Simulation summary

Crystal	Space group	Method	HSE06 migration barrier of interstitial Cu along the lowest-energy path [eV]
Fe2O3	Ia-3	HSE06 (on a learned potential's structures, which DFT didn't relax again where its forces were small, with any size correction from that potential's own relaxations, and in HSE06's lattice)	0.79